Simulation summary

- tetragonal KGa2Bi3 (P-421m, tetragonal): DFT (r2SCAN) density 7.34 g/cm³, energy above competing phases 29 meV/atom, cohesive energy 2.41 eV/atom, states at Fermi level 0.12 per eV per atom
- rhombohedral Eu3(PO4)2 (europium(II) orthophosphate) (R-3m, rhombohedral): DFT-PBE volume 30.0 Å³/atom
- orthorhombic CrCl2 (chromium dichloride) (Pnnm, orthorhombic): r2SCAN+U+rVV10 energy of formation -1.35 eV/atom; vs measured: formation enthalpy -395.4 kJ/mol (orthorhombic, 298 K)
- tetragonal Li6MnSb3 (I-4m2, tetragonal): DFT-PBE density 3.77 g/cm³, energy above competing phases 73 meV/atom, cohesive energy 2.62 eV/atom, states at Fermi level 0.22 per eV per atom
- rhombohedral Li4NCl (R-3m, rhombohedral): hybrid DFT (HSE06) calculated least direct gap 3.08 eV
- hexagonal LiBaSb (P-62m, hexagonal): HSEsol calculated least direct gap 1.14 eV, calculated band gap with spin-orbit coupling 1.01 eV, density 4.71 g/cm³, energy above competing phases 58 meV/atom
- AgBr2 (R-3m): HSEsol calculated band gap 2.08 eV
- cubic Ti2MoIn (Fm-3m, cubic): DFT (r2SCAN) net moment 0.00 μB/atom
- orthorhombic YCoB4 (Cmcm, orthorhombic): DFT (r2SCAN) volume 9.3 Å³/atom
- orthorhombic Hg2SnSe4 (Pmn21, orthorhombic): r2SCAN+rVV10 calculated least direct gap 0.62 eV
- Hf2OsIr5 (I4/mmm): DFT (r2SCAN) energy of formation -0.72 eV/atom
- cubic NiBeP (F-43m, cubic): DFT (r2SCAN) density 4.87 g/cm³, cohesive energy 4.39 eV/atom, states at Fermi level 0.32 per eV per atom
- Bi2SiO4Cl2 (C2/c): r2SCAN+rVV10 volume 17.4 Å³/atom
- tetragonal Ba3V2O5I2 (I4/mmm, tetragonal): r2SCAN+rVV10 volume 20.1 Å³/atom
- tetragonal CsKLaNbO5 (P4/nmm, tetragonal): DFT (r2SCAN) energy of formation -2.90 eV/atom
- tetragonal FeThN2 (P4/mmm, tetragonal), ISPIN = 1: DFT (r2SCAN) density 10.53 g/cm³, cohesive energy 6.02 eV/atom, states at Fermi level 1.009 per eV per atom